Calculations on the reaction SiH3SiH* → SiH3* + SiH* on Si/Ti-terminated C54-TiSi2(131) (axes a < b < c) with rev-vdW-DF2 yield a d_TS(Si–Si) of the breaking bond of 3.07 angstrom, a magnitude of the TS imaginary frequency with the slab atoms held fixed of 118 cm-1, a net Bader charge of the adsorbate at the transition state of -0.81 e and a zero-point vibrational energy correction to the forward reaction barrier of -0.01 eV.

With rev-vdW-DF2, we obtain for scission of surface-bound SiH3SiH into surface-bound SiH3 and SiH on the Co/Si termination of CoSi(100) a d_TS(Si–Si) of the breaking bond of 3.07 angstrom, a magnitude of the TS imaginary frequency with the slab atoms held fixed of 37 cm-1, a net Bader charge of the adsorbate at the transition state of 0.24 e and a zero-point vibrational energy correction to the forward reaction barrier of -0.02 eV.

Calculations on the surface reaction Si3H8_ads → SiH3SiH2_ads + SiH3_ads on NiSi2(111), Si termination with rev-vdW-DF2 yield a d_TS(Si–Si) of the breaking bond of 2.62 angstrom, a magnitude of the TS imaginary frequency with the slab atoms held fixed of 162 cm-1, a net Bader charge of the adsorbate at the transition state of 0.02 e and a zero-point vibrational energy correction to the forward reaction barrier of -0.05 eV.

Calculations on the decomposition of surface-bound SiHSiH to 2 surface-bound SiH fragments on the Ru(10-15) facet with rev-vdW-DF2 yield a d_TS(Si–Si) of the breaking bond of 4.06 angstrom, a magnitude of the TS imaginary frequency with the slab atoms held fixed of 119 cm-1, a net Bader charge of the adsorbate at the transition state of 0.53 e and a zero-point vibrational energy correction to the forward reaction barrier of -0.06 eV.

With rev-vdW-DF2, we obtain for the surface reaction SiCl2SiCl3(a) → SiCl3(a) + SiCl2(a) over Si-terminated IrSi(011) (axes b < a < c) (remark: the barrier may be too low, as DFT didn't follow the whole path) a d_TS(Si–Si) of the breaking bond of 3.53 angstrom, a magnitude of the TS imaginary frequency with the slab atoms held fixed of 3 cm-1, a net Bader charge of the adsorbate at the transition state of -0.15 e and a zero-point vibrational energy correction to the forward reaction barrier of -0.03 eV.

Calculations on the reaction Si2H6* → 2 SiH3* on Si-terminated tetragonal MoSi2(112) precovered with 16.9 Si per nm² (cell cross-section 1.24 nm^2) with rev-vdW-DF2 (remark: the layer has a lower arrangement that the search missed; the surface itself rearranges; counts from the reactant's rearranged layer) yield a d_TS(Si–Si) of the breaking bond of 2.68 angstrom, a magnitude of the TS imaginary frequency with the slab atoms held fixed of 303 cm-1, a net Bader charge of the adsorbate at the transition state of 0.06 e and a zero-point vibrational energy correction to the forward reaction barrier of -0.05 eV.

With rev-vdW-DF2, we obtain for the reaction SiH3SiH2SiH2* → SiH3SiH2* + SiH2* on Si-terminated NbSi2(10-12) a d_TS(Si–Si) of the breaking bond of 2.73 angstrom, a magnitude of the TS imaginary frequency with the slab atoms held fixed of 36 cm-1, a net Bader charge of the adsorbate at the transition state of -0.54 e and a zero-point vibrational energy correction to the forward reaction barrier of -0.02 eV.